First-principles data

At the PBE+D3(BJ) level, CdSe (cadmium selenide) [P3221] (in the HgSe lattice) (remark: doubtful: the cell may not be fully relaxed) shows an average nearest-neighbor distance of 2.683 Å and a mean distance between the cadmium site and the 2 closest atoms of 2.683 Å. At the HSE06@PBE level, Li2GeMoO6 [R-3] (at 2 GPa) shows a computed lowest direct bandgap of 4.380 eV. At the PET-OMat-S (machine-learned potential) level, Zr2SbSi3 [C2/m] shows a bulk modulus K of 108 GPa. At the AM05 level, PbZr3O4F6 [Fm-3m] (P = 12 GPa) shows a computed lowest direct bandgap of 3.408 eV.